r²SCAN+rVV10 run on Sr4BiNTe (Cmcm) finished: hole mass (along c) = 0.37 m_e, hole mass (along a) = 0.44 m_e, hole mass (along b) = 1.2 m_e
r²SCAN run on Rb2Ga4O7 (P-31m) finished: hole mass (in the ab plane) = 4.7 m_e, hole mass (along c) = 1.5 m_e
r²SCAN+rVV10 run on BaLa2S4 (I-42d) finished: hole mass (in the ab plane) = 0.87 m_e, hole mass (along c) = 4.6 m_e
r²SCAN+rVV10 run on C21H14BrClN2 (P-1) finished: hole mass (at 14° from a) = 6.5 m_e, hole mass (at 10° from [1−1−1]) = 24 m_e, hole mass (at 17° from the normal to the ac plane) = 36 m_e
r²SCAN run on SrGaO2Cl (C2/m) finished: hole mass (along b) = 2.0 m_e, hole mass (along a) = 16 m_e
r²SCAN+rVV10 run on ordered Cs0.2K0.8Br (Immm) finished: hole mass (along b) = 0.91 m_e, hole mass (along a) = 6.9 m_e, hole mass (along c) = 8.6 m_e
r²SCAN run on ordered Rb0.25K0.75O2 (I4/mmm) finished: hole mass (in the ab plane) = 2.9 m_e
r²SCAN+U+rVV10 run on lepidocrocite (FeO(OH)) (Cmc2_1) finished: hole mass (along a) = 1.5 m_e, hole mass (along c) = 1.9 m_e, hole mass (along b) = 17 m_e
r²SCAN+U run on LiVF4 (P2_1/c) finished: hole mass (along c) = 6.4 m_e, hole mass (along b) = 6.7 m_e
r²SCAN+rVV10 run on C22H24N4O10 (P-1) finished: hole mass (at 2° from a) = 6.3 m_e
r²SCAN+rVV10 run on C7H11NOS (P-1) finished: hole mass (along a) = 2.3 m_e, hole mass (at 11° from b) = 30 m_e
r²SCAN+rVV10 run on KHg2RuCl8 (P-1) finished: hole mass (at 2° from the normal to the bc plane) = 1.9 m_e, hole mass (at 9° from c) = 30 m_e
r²SCAN run on Cs3Al2F9 (P6_3/mmc) finished: hole mass (in the ab plane) = 9.2 m_e
r²SCAN+rVV10 run on CsBiSeS (R3m) finished: hole mass (in the ab plane) = 1.3 m_e, hole mass (along c) = 4.9 m_e
r²SCAN run on RbNaSO4 (P2_1/m) finished: hole mass (along a) = 2.9 m_e, hole mass (along b) = 4.0 m_e
r²SCAN+rVV10 run on YGaF6 (C2/m) finished: hole mass (along b) = 1.1 m_e, hole mass (at 10° from [101]) = 7.8 m_e, hole mass (at 13° from [10−1]) = 30 m_e